formula & system & functional & remark & log10 of the equilibrium fractional coverage by the intact molecule, ignoring reactions (250 °C) \\
\hline
a-SiO2 in the dried state (surface concentration of free OH: 1.4/nm²) with Si sites that are strained and exposed & BCl3 adsorbed, 1.45 nm² supercell, gas pressure 10 Pa & transition-state theory on rev-vdW-DF2//r²SCAN+rVV10 & not checked against measurements; one patch of a glass that a learned potential made; the slab has a lower form & -9.1 \\